one-shot HSE06 on r2SCAN+rVV10 orbitals and geometries gives a free-standing (100) film of 8 cation layers cut from rock salt (Fm-3m) MgO (at -2% biaxial strain, bare) (remark: not checked against measurements; the k-mesh can miss a band edge) an electron affinity from the bulk CBM, averaged over both surfaces of -0.68 eV. r2SCAN+rVV10 predicts that a free-standing HfO2 slab (parent phase: polar orthorhombic Pca21, orientation: (011), cation layers: 8) (polar axis along c, 3 HF adsorbed on each surface per 37 Å² cell) (remark: not checked against measurements; sensitive to the arrangement of H; the k-mesh can miss a band edge) has an electron affinity from the bulk CBM at the positive polar surface of 1.80 eV and an electron affinity from the bulk CBM at the negative polar surface of 3.56 eV. HSE06 on r2SCAN+rVV10 geometries gives a free-standing ZrO2 slab (parent phase: polar orthorhombic Pca21, orientation: (001), cation layers: 4) (c-axis polarization, 1×2 surface periodicity, positive face gaining and negative face losing 1 O²⁻ per 53 Å²) (remark: not checked against measurements; it may have no barrier to the lower form; only metastable; the k-mesh can miss a band edge) an electron affinity from the bulk CBM at the positive polar surface of 2.28 eV and an electron affinity from the bulk CBM at the negative polar surface of 3.17 eV. HSE06 on r2SCAN+rVV10 geometries gives a free-standing Hf0.5Zr0.5O2 slab (parent phase: non-polar orthorhombic Pbcn, orientation: (001), cation layers: 8) (bare slab with cations ordered in alternating Hf and Zr planes, Miller indices for a 5.0 × 5.7 × 5.2 Å cell) (remark: not checked against measurements; the k-mesh can miss a band edge) an electron affinity from the bulk CBM, averaged over both surfaces of 2.01 eV. one-shot HSE06 on r2SCAN+rVV10 orbitals and geometries gives a free-standing (10-11) film of 6 cation layers cut from hexagonal (P-3m1) La2O3 (indices based on a 3.9 × 3.9 × 6.1 Å unit cell, bare surfaces) (remark: not checked against measurements; the k-mesh can miss a band edge) an electron affinity from the bulk CBM, averaged over both surfaces of -2.40 eV. r2SCAN+rVV10 gives a free-standing (-201) nanosheet of β-Ga2O3 (C2/m) containing 10 layers of cations (indices based on a 12.2 × 3.0 × 5.8 Å unit cell, bare surfaces) (remark: not checked against measurements; the k-mesh can miss a band edge) an electron affinity from the bulk CBM, averaged over both surfaces of 5.43 eV. r2SCAN+rVV10 predicts that a free-standing (101)-oriented anatase TiO2 film (I41/amd, 4 cation layers thick) ((2×1) surface cell of 39 Å², 1 NH3 adsorbed per side) (remark: not checked against measurements; sensitive to the arrangement of H; the k-mesh can miss a band edge) has an EA (bulk band edge, higher-vacuum-level surface) of 3.24 eV and an electron affinity from the bulk CBM at the surface with the lower vacuum level of 3.21 eV. r2SCAN+rVV10 predicts that the 5-cation-layer free-standing (10-10) slab of hexagonal wurtzite ZnO (P63mc) (without adsorbed species) (remark: not checked against measurements; the k-mesh can miss a band edge) has an electron affinity from the bulk CBM, averaged over both surfaces of 5.08 eV.